Ir2CoAl3 (C2/m), -2.4% uniaxial strain along [010]
functional: r2SCAN
magnetic moment: 0.08 μ_B/atom

ordered Cd0.5Zn0.5Cl2, 2D slab
functional: PW91
electron affinity: 4.00 eV

LiFeO2 (P63mc), +1.5% biaxial strain in the (0001) plane
functional: PBE
remark: not the ground state
magnetic moment: 1.21 μ_B/atom

ordered SnS0.75Se1.25 (Cm), +2% biaxial strain in the (100) plane
functional: PBEsol+D3(BJ)
effective mass of electrons: 0.27 m₀

SrPbNb2O6 (P4/mmm)
functional: PBE
average volume per atom: 13.5 A^3/atom

Si3C2 (Cm), -0.8% uniaxial strain along [010]
functional: PBE
average DOS within approximately ±0.2 eV of the Fermi level: 0.152 states/eV per atom
energy relative to the unstrained structure: 0.758 meV per atom
uniaxial normal stress (compression negative): -2.119 GPa

CeAuSn (P63mc), +2% uniaxial strain along [0001]
functional: PBEsol
remark: doubtful
average DOS within approximately ±0.2 eV of the Fermi level: 2.118 states/eV per atom

ordered LiFeP0.5As0.5 (P4mm)
functional: MACE-MPA-0 (machine-learned potential)
Hill-averaged shear modulus G_H: 39.71 GPa
aggregate Young's modulus Y (VRH): 100.2 GPa
single-crystal elastic constant C11: 124.1 GPa
single-crystal elastic constant C12: 56.16 GPa
single-crystal elastic constant C13: 40.80 GPa
single-crystal elastic constant C33: 108.6 GPa

MnHgSe2 (Cm), +3% uniaxial strain along [001]
functional: PBE0
largest local spin magnetic moment μ_spin: 4.395 μB

LaAu (Cmcm), -0.5% biaxial strain in the (001) plane
functional: PBEsol
wavenumber of the lowest-lying optical phonon at the Brillouin zone centre (negative if imaginary): 61.02 cm-1

In2AlSb3 (P3m1)
functional: PBEsol
formation energy from the elements: -0.08 eV per atom

Zr10Al3As3 (P-62m)
functional: r2SCAN
average DOS within approximately ±0.4 eV of the Fermi level: 0.521 states/eV per atom

As, 2D slab
functional: vdW-DF-cx
VBM depth below vacuum: 4.54 eV

Y2InAl2N5 (R3m)
functional: MACE-MPA-0+D3(BJ) (machine-learned potential)
Hill-averaged shear modulus G_H: 80.34 GPa
aggregate Young's modulus Y (VRH): 211.4 GPa
single-crystal elastic constant C11: 302.4 GPa
single-crystal elastic constant C12: 160.1 GPa
single-crystal elastic constant C13: 99.60 GPa
single-crystal elastic constant C33: 397.7 GPa

ordered Hf0.25Zr0.25Ti0.5O2 (Pmm2), +3.6% uniaxial strain along [001]
functional: PBEsol
energy relative to the unstrained structure: 6.314 meV per atom
uniaxial normal stress (compression negative): 4.441 GPa

AgIn (P4/mmm), +1% biaxial strain in the (100) plane
functional: PBE
remark: without LO-TO splitting
maximum zone-center phonon frequency (no LO-TO splitting): 122 cm-1